Formula & System & Functional & Shortest bond length from Ru to the ligand's sulfuryl O [Å] & Longest bond length from Ru to the ligand's sulfuryl O [Å] & Bond length from Ru to hydroxide [Å] & Shortest bond length from Ru to water [Å] & Longest bond length from Ru to water [Å] \\
\hline
aqueous [Ru(SO4)2(OH)(H2O)3]²⁻ & octahedral, doublet, ligand bound by 2 sulfuryl O; ligand, in any protonation state: sulfate & B3LYP-D4/C-PCM with no outer waters & 2.050 & 2.091 & 1.936 & 2.092 & 2.130 \\